* As dangling bond (backed by two Ga and one As) with added F near the interface of Al2O3 on As-terminated GaAs(001), 1.2 Å into the GaAs from interface 2, the lower As-terminated (001) face of GaAs against Al2O3: r2SCAN (remark: one site in one model; a lower structure may be missing; the passivant doesn't stay bonded at the defect; the defect moves or rebonds away from this site; its depth differs with its charge; the same calculation in HSE06 missed its lab check) thermodynamic charge-state transition energy (0/-2) from the valence band top of GaAs 0.01 eV